When GePbSi₃C₄Sn [#1] is calculated with LAK (remark: doubtful: it includes the strain energy of another functional's geometry), the energy of mixing from GeSi4C4Sn and GePb4C4Sn in the I-4 structure is 37.82 meV/atom.